Calculated properties

When CoCp2 adsorbed on hydroxylated monoclinic HfO2(001), with 7.6 bridging OH per nm² (adsorbed without dissociation, 0.95/nm²) is calculated with r²SCAN+rVV10 (remark: not checked against measurements), the adsorption energy, defined as E(adsorbate/surface) − E(surface) − E(free adsorbate) is -0.74 eV.
We ran r²SCAN+rVV10//rev-vdW-DF2 on Ru(C2H5)Cp(CO)2 adsorbed on Ru(10-15) precovered with 4.1 C2H5 per nm² (1.69 nm² cell) (remark: the same calculation in rev-vdW-DF2 missed its lab check on clean surfaces) and found that its energy of adsorption (negative = exothermic) is -2.50 eV.
When Zn(C₂H₅)₂ adsorbed on C₂H₅-precovered Ir(111) with 4.8 C₂H₅ per nm² (1.03 nm² surface supercell) is calculated with r²SCAN+rVV10//rev-vdW-DF2 (remark: the same calculation in rev-vdW-DF2 missed its lab check on clean surfaces; it may split as it lands), the energy of adsorption (negative = exothermic) is -0.95 eV.
When Mo((CH3)3CN)2Cl2 adsorbed on Mo(110) precovered with 11.4 H per nm² (1.75 nm² surface supercell) is calculated with rev-vdW-DF2 (remark: this method missed its lab check on clean surfaces), the energy of adsorption (negative = exothermic) is -4.23 eV.
When MeOH adsorbed on α-quartz SiO2(10-10) with 7.6 vicinal silanols per nm² (adsorbed without dissociation, 0.76/nm²) is calculated with HSE06-D3//r²SCAN+rVV10 (remark: the same calculation in r2SCAN+rVV10 missed its lab check), the adsorption energy, defined as E(adsorbate/surface) − E(surface) − E(free adsorbate) is -0.73 eV.